First-principles data

unsupported (100) film of bct (P42/mnm) ZnO, 6 cation layers thick, Miller indices referred to a 5.5 × 5.5 × 3.3 Å cell, 2×1 surface cell, 2 H2O adsorbed per 36 Å² cell on each surface; r2SCAN+rVV10 (remark: not checked against measurements); mean cation Bader charge in cation layer 1 (counted from the surface, mean of both faces) 1.28 e; mean cation Bader charge in cation layer 2 (counted from the surface, mean of both faces) 1.27 e; mean cation Bader charge in cation layer 3 (counted from the surface, mean of both faces) 1.27 e
substrate-free film with 6 layers of cations cut parallel to (100) from a theta-phase Al2O3 crystal (C2/m), indexed on a 11.8 × 2.9 × 5.6 Å cell, 2×1 supercell, 1 O per face each replaced by 2 Cl, per 33 Å² cell; r2SCAN+rVV10 (remark: not checked against measurements); mean cation Bader charge in cation layer 1 (counted from the surface, mean of both faces) 2.49 e; mean cation Bader charge in cation layer 2 (counted from the surface, mean of both faces) 2.50 e; mean cation Bader charge in cation layer 3 (counted from the surface, mean of both faces) 2.50 e
free-standing (111)-cut slab of CaF₂-type CeO2 (Fm-3m) containing 6 cation planes, pristine surface, (1×2) cell; r2SCAN+rVV10 (remark: not checked against measurements); mean cation Bader charge in cation layer 1 (counted from the surface, mean of both faces) 2.37 e; mean cation Bader charge in cation layer 2 (counted from the surface, mean of both faces) 2.39 e; mean cation Bader charge in cation layer 3 (counted from the surface, mean of both faces) 2.39 e